DFT results

crystal; system; functional; remark; length of the newly formed Ge-I bond in the product [angstrom]
Ge(100)-(2×1):H with one H on each dimer atom; etch step I(g) → I (on its neighbour Ge), with the surface's Ge-Ge (the named bond) parted, and Ge-H formed (the first reaction of I• near the Ge-Ge dimer bond of (*Ge)2(*GeH)GeI), 1.28 nm² surface cell; r2SCAN+rVV10; its electronic state is in doubt; 2.55